DFT results

vdW-DF3-opt1 predicts that Mg2Ag3In(10-10) [P-3m1] (16.2 Å thick film) (remark: doubtful: it includes the strain energy of another functional's geometry) has a surface formation energy of 0.97 J/m^2.
HISS predicts that K2CN2(100) [C2/m] (10.9 Å thick film) (remark: doubtful: it includes the strain energy of another functional's geometry) has a surface formation energy of 0.49 J/m^2.
vdW-DF-C09 gives Sc5RuPd4(110) [P4/mmm] (6.9 Å thick film) (remark: doubtful: it includes the strain energy of another functional's geometry) a surface formation energy of 1.82 J/m^2.
DFT (PBEsol) gives La2Ni2Sn(100) [P4/mbm] (11.2 Å thick film) a surface formation energy of 1.20 J/m^2.